We ran r²SCAN+rVV10//rev-vdW-DF2 on BH₂Cl_ads on molybdenum (321) (remark: the same calculation in rev-vdW-DF2 missed its lab check on binding energies; some starts fell apart, so it may be short-lived) and found that its harmonic Gibbs free energy of adsorption at 10 Pa and 200 °C is -1.69 eV, its harmonic Gibbs free energy of adsorption at 10 Pa and 300 °C is -1.43 eV and its harmonic Gibbs free energy of adsorption at 10 Pa and 400 °C is -1.17 eV.